a-Si3N4 with 4.3 NH2 sites and 4.3 NH sites per nm² of surface, surface N atom (bonded to H and Si, and to C of the adsorbate; 0.3 Å below the adsorbate-free surface's top heavy atom) beside reacted W(CO)6 (inserted into a surface Si-N bond), at a coverage of 0.86/nm² by r2SCAN on r2SCAN+rVV10 geometries (remark: one small patch, and a learned potential made the glass; the surface is metastable, as it has a lower form; other products may be lower) -> Bader atomic charge q(N) in the electronic ground state -1.61 e, Q_Bader of N (final state, incl. core-hole charge) -1.39 e